compound, space group, system, functional, remark, result
InAs (indium arsenide), "F-43m, #216", "[100] tensile test under a steady hydrostatic tensile preload of 2 GPa, otherwise free to deform, stress and strain zeroed after preloading", r2SCAN, -, Cauchy stress at 15% tensile strain 8.51 GPa; Cauchy stress at 17.5% tensile strain 9.84 GPa; Cauchy stress at 20% tensile strain 11.0 GPa; Cauchy stress at 22.5% tensile strain 12.0 GPa; Cauchy stress at 25% tensile strain 12.8 GPa; Cauchy stress at 27.5% tensile strain 13.4 GPa
intermediate local minimum on the PES of the gas-phase insertion HfF4 + SiHCl → Hf(SiHClF)F3, -, "singlet state, old and new bonds both present", r²SCAN-D4//ωB97X-D3(BJ), not checked against measurements, relative enthalpy ΔH at 298 K (isolated reactants taken as zero) -114.4 kJ/mol